{"compound": "TiAu2Cd", "space_group": "#225", "system": "(111)-oriented surface", "method": "PBEsol", "WF [eV]": 4.53}
{"compound": "PrNi2Si2", "space_group": "#139", "system": "(103)-oriented surface, ISPIN = 1", "method": "r²SCAN", "WF [eV]": 3.83}